Cl at the coincidence interface of Ir(111) with N-terminated WC-type TaN(0001), substituting on the most open Ir site, one solute atom per 1.02 nm², matched at 16:13 surface cells, rotated by 13.9°, TaN strained by 2.7% and 2.7% by r2SCAN (remark: not checked against measurements; an idealized interface, with no sites tried inside the TaN; the solute relaxes over 1 Å off that site) -> solute segregation energy, referenced to a substitutional site in bulk Ir (negative values favour segregation) -3.92 eV